DFT results

When RbTaCl6 (C2/c) is calculated with r²SCAN+rVV10, the rms displacement along one axis at 298 K (Rb) is 0.188 Å, the rms displacement along one axis at 298 K (Ta) is 0.125 Å and the rms displacement along one axis at 298 K (Cl) is 0.160 Å.
When IrSbTe (P2$_{1}$3, cubic) is calculated with DFT-r2SCAN, the rms displacement along one axis at 298 K (Ir) is 0.055 Å, the rms displacement along one axis at 298 K (Sb) is 0.060 Å and the rms displacement along one axis at 298 K (Te) is 0.060 Å.
When monoclinic Pb3(PO4)2 (C2/c) is calculated with r²SCAN+rVV10, the rms displacement along one axis at 298 K (Pb) is 0.126 Å, the rms displacement along one axis at 298 K (P) is 0.095 Å and the rms displacement along one axis at 298 K (O) is 0.129 Å.
When Ni$_{7}$PdSi$_{8}$ (P$\bar{1}$, triclinic) is calculated with DFT-r2SCAN, the rms displacement along one axis at 298 K (Ni) is 0.068 Å, the rms displacement along one axis at 298 K (Pd) is 0.065 Å and the rms displacement along one axis at 298 K (Si) is 0.071 Å.
We ran DFT-r2SCAN on CuMg$_{2}$GaSe$_{4}$ (I$\bar{4}$2m, tetragonal) and found that its rms displacement along one axis at 298 K (Cu) is 0.141 Å, its rms displacement along one axis at 298 K (Mg) is 0.118 Å, its rms displacement along one axis at 298 K (Ga) is 0.105 Å and its rms displacement along one axis at 298 K (Se) is 0.105 Å.
When NiCoP$_{2}$O$_{7}$ (C2, monoclinic) is calculated with r²SCAN+U, the rms displacement along one axis at 298 K (Ni) is 0.079 Å, the rms displacement along one axis at 298 K (Co) is 0.093 Å, the rms displacement along one axis at 298 K (P) is 0.069 Å and the rms displacement along one axis at 298 K (O) is 0.106 Å.
When PaS$_{2}$I (Pmmn, orthorhombic) is calculated with r²SCAN+rVV10, the rms displacement along one axis at 298 K (Pa) is 0.087 Å, the rms displacement along one axis at 298 K (S) is 0.097 Å and the rms displacement along one axis at 298 K (I) is 0.133 Å.
When Y$_{3}$AlO$_{6}$ (R$\bar{3}$, rhombohedral) is calculated with DFT-r2SCAN, the rms displacement along one axis at 298 K (Y) is 0.062 Å, the rms displacement along one axis at 298 K (Al) is 0.065 Å and the rms displacement along one axis at 298 K (O) is 0.073 Å.